Calculated properties

Within HSE06@PBE, Ga7AlP8 [P-4m2] (+2.4% biaxial strain in the (001) plane, other dimensions held) is found to have a computed band gap of 2.06 eV.

Within HSE06@PBE, LiAgNb2O6 [R3] (+1.2% biaxial strain parallel to (0001)) is found to have a computed band gap of 4.54 eV.

Within HSE06@PBE, HfZrSn2S8 [P3m1] (-0.8% biaxial strain in the (0001) plane) is found to have a computed band gap of 1.88 eV.

Within hybrid DFT (HSE06), La3AgSiS7 [P63] (-1.5% uniaxial strain along [0001]) is found to have a computed band gap of 2.80 eV.

skutterudite IrSb3 was studied in hybrid DFT (HSE06), where its computed band gap equals 0.70 eV.

A 2D form of HfSTe (in-plane εxx = εyy = +1%) was studied in DFT (r2SCAN), where its computed band gap equals 0.42 eV.

AuGaSeTe [I2_12_12_1] was studied in DFT (PBEsol), where its computed band gap equals 0.00 eV.

Within DFT (PBE), ordered Zr0.25Ti1.75N [Amm2] (uniaxial [001] strain of -3%) is found to have a computed band gap of 0.00 eV.

Ba3Ti2PbO9 [Cmmm] was studied in optB88-vdW, where its computed band gap equals 1.47 eV.

Within TPSS, a 2D form of BiSb3Se2Te4 is found to have a computed band gap of 0.73 eV.

Within DFT (PBEsol), YScInN3 [P3m1] (-3% uniaxial strain along [0001], other dimensions held) is found to have a computed band gap of 1.11 eV.

Within PBE0@PBE, B3As2Sb [Imm2] (Imm2 configuration) is found to have a computed band gap of 2.05 eV.

Within HSE06@PBE, Ba3SrTa2O9 [P6_3/mmc] is found to have a computed band gap of 5.68 eV.

Within r2SCAN+rVV10, TaPtS4 [P2/m] (at 2 GPa) is found to have a computed band gap of 0.00 eV.

Within DFT-LDA, SnPb4SeTe4 [R3m] is found to have a computed band gap of 0.38 eV.

When HfO2 (P21/c) is measured, the band gap is 5.8 eV (monoclinic). m-HfO2 was studied in DFT (PBEsol), where its computed band gap equals 3.90 eV.